- CdCl$_6$Pt in P$\bar{3}$1c: r²SCAN+rVV10 shifted to the HSE06 gap refractive index in the long-wavelength limit 2.05, electronic dielectric constant 4.22, index of refraction n for 589 nm light 2.14, double refraction at long wavelengths 0.016, birefringence (λ = 589 nm) 0.014, Abbe no. 15
- CdCsSe$_3$Sm in Cmcm: r²SCAN+rVV10 shifted to the HSE06 gap refractive index in the long-wavelength limit 2.32, electronic dielectric constant 5.39, index of refraction n for 589 nm light 2.47, double refraction at long wavelengths 0.118, birefringence (λ = 589 nm) 0.153, Abbe no. 11
- CH$_3$OSCl in P2$_1$/c: r²SCAN+rVV10 shifted to the HSE06 gap refractive index in the long-wavelength limit 1.79, electronic dielectric constant 3.21, index of refraction n for 589 nm light 1.85, double refraction at long wavelengths 0.273, birefringence (λ = 589 nm) 0.351, Abbe no. 18
- Br$_5$Ca$_6$Cl$_7$ in Amm2: r²SCAN+rVV10 shifted to the HSE06 gap refractive index in the long-wavelength limit 1.70, electronic dielectric constant 2.88, index of refraction n for 589 nm light 1.72, double refraction at long wavelengths 0.040, birefringence (λ = 589 nm) 0.043, Abbe no. 41